Computed values

| formula | space group | system | functional | remark | calculated energy gap [eV] |
|---|---|---|---|---|---|
| SrRhO6I | P312, trigonal | - | HISS+SOC | - | 4.61 |
| MgAg3 | P6_3/mmc, hexagonal | (0001) face, 7.1 Å film | DFT-PBEsol | - | 0.00 |
| CuHg2BSe3S | P1 | - | DFT-PBEsol | doubtful: the gap is so narrow that the bands may be crossed or inverted | 0.03 |
| MnAl4 | - | (110) surface slab, about 9 Å thick ({210} on the underlying cubic axes) | DFT-PBEsol | - | 0.00 |
| Na2PtS2 | Immm | (010) surface, 6.6 Å film | rev-vdW-DF2 | - | 1.31 |
| CaYPt2 | Fm-3m | (110) surface, 4.9 Å film | HSEsol | - | 0.00 |
| In4Sn5 | C2/m, monoclinic | (010) face, 7.2 Å film | DFT-HSE06 | - | 0.00 |
| VTeI | P2_1/m, monoclinic | - | rSCAN | - | 0.61 |
| Cu3AgCd2Ge2Se4Te4 | P1, triclinic | - | DFT-HSE06 | - | 0.79 |
| FeCoPt | P-6m2, hexagonal | - | PBEsol+DMFT | - | 0.00 |
| Zr2Nb | - | (100) surface slab, about 8 Å thick, with Mo for the outermost Nb | DFT-HSE06 | - | 0.00 |
| PtSbSe | Pmn21 | - | HSEsol | - | 0.00 |
| In3Ga3PAs5 | R3, rhombohedral | - | r2SCANh | doubtful | 0.59 |
| KCdAs | P4/nmm | (100) surface, 11.3 Å film | DFT-HSE06 | - | 0.75 |
| Rb2PdBr4Cl2 | I4/mmm, tetragonal | (101) face, 11.8 Å film | sX-LDA | - | 1.32 |
| CoS2Cl2 | C2/m, monoclinic | (001) face, 7.0 Å film | DFT (LDA) | - | 0.00 |